Task: estimate the r2SCAN0 result for the calcium ruthenium oxide CaRuO4 (I41/a, #88) (+1% biaxial (001) strain at constant perpendicular cell length).
Answer: computed lowest direct bandgap 3.433 eV and largest local spin magnetic moment μ_spin 1.189 μB